First-principles data

| crystal | space group | case | method | net magnetization [μB per atom] | experimental value |
|---|---|---|---|---|---|
| CrI3 | R-3 | - | rVV10 | 0.75 | saturation moment per atom = 0.775 μB (BiI3 type) |
| A-site-ordered perovskite CaCu3Mn4O12 | - | - | WC | 0.45 | - |
| NiO | - | sheet | WC | 0.50 | - |
| Fe8Co7Ni | P4/mmm, tetragonal | -2% (001) biaxial strain | r2SCAN+rVV10 | 2.32 | - |
| NiPd | P4/nmm, tetragonal | - | DFT (PBE) | 0.50 | - |
| Co6IrNi | P-6m2 | - | DFT (PBEsol) | 1.30 | - |
| CsNi4F13 | I-4, tetragonal | - | r2SCAN meta-GGA | 0.00 | - |
| CoFe2 | Fmmm | -2% biaxial strain in the (001) plane | r2SCAN meta-GGA | 2.40 | - |
| Gd2Re3Al2B4 | C2/c, monoclinic | - | PBE+U | 0.00 | - |
| L12 triiron aluminide | Pm-3m, cubic | FM state | DFT-LDA | 1.74 | Fe3Al (Fm-3m): saturation moment per atom = 1.3 μB |
| HfZr2CrF12 | R-3m, rhombohedral | using the HfZr2MoF12 cell parameters | DFT (PBE) | 0.28 | - |
| CoNi6Cu | P4/mmm, tetragonal | +0.8% strain applied along the [001] axis | DFT (PBE) | 0.65 | - |